Computed values

crystal	space group	theory	lowest optical phonon at the zone centre (negative if imaginary) [cm⁻¹]
monoclinic La₂ScInO₆ (lanthanum scandium indium oxide)	P2₁/c	PBEsol	79.06